orthorhombic MoYb2N4 (Pnma) / DFT (r2SCAN) / maximum local moment m_max: 0.83 μ_B / saturation magnetization: 0.17 T / energy gain of the FM state over the most stable alternative spin configuration: -3 meV per magnetic atom
rhombohedral IrFe7Nb8Sb8 (R3m) / DFT (r2SCAN) / density ρ: 8.83 g cm⁻³ / energy relative to the most stable decomposition products: 194 meV atom⁻¹ / cohesive energy of the solid: 4.75 eV atom⁻¹ / DOS at the Fermi level: 0.31 per eV per atom
orthorhombic V2CoN3 (Amm2) / DFT (PBEsol) / maximum local moment m_max: 1.18 μ_B / saturation magnetization: 0.30 T / abs(P(EF)): 28 % / energy gain of the FM state over the most stable alternative spin configuration: 12 meV per magnetic atom
trigonal GaCoBiO6 (P321) / r2SCAN+U+rVV10 / density ρ: 7.60 g cm⁻³ / energy relative to the most stable decomposition products: 110 meV atom⁻¹
monoclinic AlZnAgO3 (Cm) / DFT (r2SCAN) / formation energy from the elements: -1.94 eV atom⁻¹
rhombohedral MgSiB2O6 (R-3) / DFT (r2SCAN) / V/N: 8.2 Å³/atom
Cr9Te (P4/nmm), double counting: fixed, bands: r2scan, kelvin: 600 / r2SCAN+DMFT at 600 K with no U on the anions and a fixed double counting / relative DMFT spectral weight of the magnetic ions at the poorer gap edge (taken as 0 for no gap or a gap set by a wide band): 0.00 %
triclinic RuCrO5 (P1) / r2SCAN+rVV10 / V/N: 13.9 Å³/atom
orthorhombic FeMn3B2 (Fmm2), (201) facet / DFT (r2SCAN) / γ_surf: 2.78 J/m²
tetragonal MnZr4 (I4/m) / DFT (r2SCAN) / formation energy from the elements: 0.07 eV atom⁻¹
trigonal CoHf2SrP4 (P3m1) / DFT (r2SCAN) / formation energy from the elements: -1.06 eV atom⁻¹
ZrRu2O6 (Pmn21) / PET-OMat, harmonic, on a structure that the potential relaxed and DFT didn't / lowest zone-center optical phonon frequency (MLIP, imaginary shown as negative): 32 cm-1 / highest zone-centre mode wavenumber from an ML force field neglecting LO/TO splitting: 766 cm-1 / MLIP-predicted frequency of the softest cell-doubling mode (negative for an unstable mode): 15 cm-1 / imaginary soft-mode frequency from an ML potential (most negative value, 0 if none): 0 cm-1 / highest phonon frequency from a machine-learned interatomic potential: 780 cm-1 / average phonon frequency from a machine-learning interatomic potential: 380 cm-1
orthorhombic Sc2FeCuO5 (Pna21) / r2SCAN+U / energy gain ΔE of the lowest spin order identified, collinear or noncollinear, vs. the candidate's own order: 0.0 meV per magnetic atom / frozen-geometry noncollinear (NCL) energy gain: 0.0 meV per magnetic atom / noncollinear stabilization energy relative to the most stable collinear configuration: 0.0 meV per magnetic atom / E(lowest coplanar or collinear) − E(noncoplanar): 0.0 meV per magnetic atom / ΔE = E(FM) − E(lowest order, noncollinear included): 3 meV per magnetic atom / magnetization allowing for noncollinear spins: 0.00 T
orthorhombic Ge2ON2 (Pnnm) / DFT (r2SCAN) / compression modulus: 47 GPa
BaFeZnP2 (P4/nmm), j: 1.0, double counting: fixed, kelvin: 600 / PBEsol+DMFT at 600 K with J = 1 eV and a fixed double counting, paramagnetic / charge gap of the paramagnetic DMFT solution: 0.0 eV / mass enhancement m*/m from DFT+DMFT: 2.10 / DMFT Sommerfeld coefficient Cel/T per formula unit: 10.7 mJ/(mol K²) / largest long-lived local moment along one axis in paramagnetic DMFT: 0.90 μ_B / largest unscreened (instantaneous) local moment along one axis within DMFT: 2.10 μ_B
triclinic OsMg2TlO6 (P-1) / hybrid DFT (HSE06) / formation energy from the elements: -1.58 eV atom⁻¹
triclinic HfCu3O5 (P1) / DFT (r2SCAN) / maximum local moment m_max: 0.62 μ_B / saturation magnetization: 0.00 T / energy gain of the FM state over the most stable alternative spin configuration: -26 meV per magnetic atom
orthorhombic AuZn2SbO6 (Pbam) / r2SCAN+rVV10 / V/N: 11.7 Å³/atom
monoclinic VCdCaO3Te (P21) / DFT (r2SCAN) (remark: the magnetic order is undecided) / maximum local moment m_max: 0.85 μ_B / saturation magnetization: 0.05 T / abs(P(EF)): 66 % / energy gain of the FM state over the most stable alternative spin configuration: -8 meV per magnetic atom
Cu3SiO5 (C2) / DFT (r2SCAN) / V/N: 11.7 Å³/atom
hexagonal Ir2B (P63/mmc) / DFT (r2SCAN) / formation energy from the elements: -0.15 eV atom⁻¹
Mg3FeRu3Sb2TeO20 (Cmm2) / hybrid DFT (HSE06) / calculated direct band gap: 0.98 eV
Cu3AsO4 (I-42m), no spin / r2SCAN+rVV10 / calculated electronic band gap: 0.00 eV
orthorhombic Fe3ErN4 (Cmc21) / DFT (r2SCAN) / density ρ: 6.72 g cm⁻³ / energy relative to the most stable decomposition products: 93 meV atom⁻¹
FeO(OH) (Cm) / r2SCAN+U+rVV10 / compression modulus: 78 GPa [observed: FeO(OH) (goethite, Pnma): bulk modulus = 120 GPa (298 K, second-order Birch-Murnaghan fit, K' fixed at 4, diamond anvil cell XRD)]
orthorhombic ZnCa2O3 (Cmc21) / derived from G₀W₀@HSE06 / band gap increase from HSE06 to G0W0: 1.03 eV
monoclinic Mn2Te2Se (C2/m) / r2SCAN+rVV10 / density ρ: 6.16 g cm⁻³ / energy relative to the most stable decomposition products: 52 meV atom⁻¹ / cohesive energy of the solid: 3.49 eV atom⁻¹ / DOS at the Fermi level: 0.37 per eV per atom
monoclinic Y8Si (P21/c), non-spin-polarized / DFT (r2SCAN) / density ρ: 4.33 g cm⁻³ / cohesive energy of the solid: 4.33 eV atom⁻¹ / DOS at the Fermi level: 1.774 per eV per atom
La8Fe4Ti4SiAs3N12 (Pm) / DFT (r2SCAN) (remark: the magnetic order is undecided) / maximum local moment m_max: 2.90 μ_B / saturation magnetization: 0.02 T / abs(P(EF)): 44 % / energy gain of the FM state over the most stable alternative spin configuration: -196.1 meV per magnetic atom
orthorhombic RhZn2O4 (Imma) / DFT (r2SCAN) / magnetic moment per atom: 0.14 μ_B/atom
monoclinic Cr8InCd3AsSe3S12 (Pm), (010) facet / DFT (r2SCAN) (remark: may be polar) / γ_surf: 0.86 J/m²
triclinic W4HfO12 (P-1) / r2SCAN+U / magnetic moment per atom: 0.00 μ_B/atom